{"formula": "Al for Si in plane 3 (site 1, with 2 Ge and 2 Si as neighbours) at a contact of amorphous Ti0.50(Si,Ge)0.50 on Si0.5Ge0.5, sample 3", "xc": "r2SCAN (our DFT code, on VASP's structure, k points: 4)", "segregation energy ΔE_seg vs. bulk [eV]": -0.47, "change in electron barrier height (ΔΦ_B,n) [eV]": 0.255}
{"formula": "substitutional B on Si site 7 (4 Ti, 2 Ge and 2 Si neighbors) in the amorphous Ti0.33(Si,Ge)0.67 contact layer on Si0.5Ge0.5 (sample 4)", "xc": "r2SCAN (VASP, relaxed)", "segregation energy ΔE_seg vs. bulk [eV]": -0.43, "change in electron barrier height (ΔΦ_B,n) [eV]": 0.01, "dopant-induced volume change [Å^3]": -5.33}